Q: What does r2SCAN give for the (11-20) surface plane of O3-type NaCoO2 (5.8 Å film) (remark: doubtful: the run may have ended in a false, metastable or unconverged electronic or spin state)?
A: The ionisation energy is 4.57 eV.